Calculated properties

compound & case & method & ionization potential (IP) [eV] \\
\hline
ZrSSe & two-dimensional crystal, 2L, θ = 180°, S atop S & PBE+D3(BJ) & 5.76 \\
InTe & two-dimensional crystal, 2L, θ = 180°, Te atop Te & r²SCAN+rVV10 & 5.44 \\